formula  symmetry  method  result
Cs<sub>3</sub>AuF<sub>7</sub>  #127  HSE06  computed energy gap 2.1 eV
Pt<sub>4</sub>Ag<sub>2</sub>Au<sub>5</sub>  #2  r2SCAN  average Bader charge of Pt -0.13 e; average Bader charge of Ag 0.31 e; average Bader charge of Au -0.02 e
Cu3Zn  I4/mmm  r2SCAN  bare Drude plasma energy 9.50 eV; lowest bare plasma energy over all polarisations 9.39 eV; lowest-energy plasmon 10.53 eV; −ε<sub>1</sub>/ε<sub>2</sub> at 633 nm 6.3; solar absorptance of an opaque sample 16 %; T<sub>vis</sub> of a 10 nm film 53 %
Y6C2TeSe3  C2/m  r2SCAN  absorption cross section per unit volume of a small sphere in water from 400 to 700 nm 10 μm²/μm³; absorption cross section per unit volume of a small sphere in water from 700 to 1350 nm 11 μm²/μm³